Computed values

Sr3Rh2Cu in R-3c, rhombohedral / r²SCAN / average Bader volume of Sr: 21.6 Å^3 / average Bader volume of Rh: 34.8 Å^3 / average Bader volume of Cu: 26.6 Å^3
Bi3O4F in P2/c, monoclinic / r²SCAN / average Bader volume of Bi: 22.6 Å^3 / average Bader volume of O: 15.1 Å^3 / average Bader volume of F: 16.4 Å^3
ZrTaB2 in Amm2 / r²SCAN / average Bader volume of Zr: 12.6 Å^3 / average Bader volume of Ta: 15.3 Å^3 / average Bader volume of B: 10.7 Å^3
HgZrSe2 in R-3m, rhombohedral / r2SCAN+rVV10 / average Bader volume of Hg: 34.3 Å^3 / average Bader volume of Zr: 13.2 Å^3 / average Bader volume of Se: 29.9 Å^3
LaYPdAu in F-43m / r²SCAN / average Bader volume of La: 21.6 Å^3 / average Bader volume of Y: 16.6 Å^3 / average Bader volume of Pd: 28.1 Å^3 / average Bader volume of Au: 30.2 Å^3
manganese(III) phosphate in Pnma, orthorhombic / r2SCAN+U / average Bader volume of Mn: 8.5 Å^3 / average Bader volume of P: 2.7 Å^3 / average Bader volume of O: 14.5 Å^3
La5O4(TeO3)2I3 in C2/m / r²SCAN / average Bader volume of La: 19.3 Å^3 / average Bader volume of Te: 20.2 Å^3 / average Bader volume of I: 45.7 Å^3 / average Bader volume of O: 14.8 Å^3
VNi12Sb3 in P4/mmm, tetragonal / r²SCAN / average Bader volume of V: 9.2 Å^3 / average Bader volume of Ni: 11.4 Å^3 / average Bader volume of Sb: 16.3 Å^3
SrCoAl2 in Cmcm, orthorhombic / r²SCAN / average Bader volume of Sr: 20.5 Å^3 / average Bader volume of Co: 29.6 Å^3 / average Bader volume of Al: 16.8 Å^3
La3Cu4Zn7 in C2/m, monoclinic / r²SCAN / average Bader volume of La: 21.9 Å^3 / average Bader volume of Cu: 17.5 Å^3 / average Bader volume of Zn: 17.2 Å^3
LaPtCu2Ga2 in Cmmm, orthorhombic / r²SCAN / average Bader volume of La: 21.4 Å^3 / average Bader volume of Pt: 23.5 Å^3 / average Bader volume of Cu: 14.8 Å^3 / average Bader volume of Ga: 14.5 Å^3
Sr2Mg3Ga2 in C2/m, monoclinic / r²SCAN / average Bader volume of Sr: 22.7 Å^3 / average Bader volume of Mg: 15.8 Å^3 / average Bader volume of Ga: 48.6 Å^3